DFT results

crystal & symmetry & case & method & remark & result \\
\hline
BN & - & recoiling B atom, hexagonal BN structure, bonded to 3 N, 192-atom cell at 0 K, at r2SCAN+rVV10's lattice, kicked along [-1 0.31 0.69 0.57], 47° from pointing at a bonded neighbour, on a line that passes 0.8 Å from the N atom 4.0 Å ahead, one trajectory after a recoil of 42.8 eV & PBEsol on r2SCAN geometries & not checked against measurements; run without spin, though a magnetic state lies lower & stored energy of the relaxed damage 17.31 eV \\
GaN & P63mc & recoiling Ga atom, wurtzite structure, bonded to 4 N, 192-atom cell at 0 K, kicked about 3° off [000-1], 69° from pointing at a bonded neighbour, on a line that passes 0.2 Å from the N atom 3.2 Å ahead, one trajectory after a recoil of 51.4 eV & HSE06 on r2SCAN geometries & not checked against measurements & stored energy of the relaxed damage 6.41 eV \\
Si2N2O & - & silicon recoil atom, in sinoite (c < b < a), an atom bonded to 3 N and 1 O in a 200-atom cell at 0 K, recoiling along [-1 -0.34 0.94], 36° off-bond, 0.9 Å from the N atom 3.8 Å ahead, one 32.6 eV recoil event & RPBE on r2SCAN geometries & not checked against measurements; run without spin, though a magnetic state lies lower & stored energy of the relaxed damage 14.46 eV \\
WSe2 & - & selenium recoil atom, 2H phase, W coordination 3, 150 atoms, 0 K, r2SCAN+rVV10 a and c, recoil ~3° from the direction opposite one bond, 98° from the nearest bond, polar angle 133° from c, impact parameter 2.3 Å relative to the Se atom 3.0 Å ahead & r2SCAN molecular dynamics & not checked against measurements & total formation energy of the relaxed defects left by a recoil of 10.9 eV 6.85 eV; total formation energy of the relaxed defects left by a recoil of 11.9 eV 6.84 eV \\
AlF3 & - & recoiling F atom, α-AlF3 structure, bonded to 2 Al, 176-atom cell at 0 K, kicked along [0.76 0.24 -1 0.91], 28° from pointing at a bonded neighbour, on a line that passes 0.7 Å from the F atom 5.0 Å ahead, one trajectory after a recoil of 46.9 eV & RPBE on r2SCAN geometries & not checked against measurements & stored energy of the relaxed damage 5.69 eV \\
Sb2Te3 & - & recoiling Sb atom, tetradymite structure, bonded to 6 Te, 140-atom cell at 0 K, at r2SCAN+rVV10's lattice, kicked about 3° off [10-10], 42° from pointing at a bonded neighbour, on a line that passes 2.1 Å from the Te atom 2.4 Å ahead, one trajectory after a recoil of 9.95 eV & PBEsol on r2SCAN geometries & not checked against measurements & stored energy of the relaxed damage 1.01 eV \\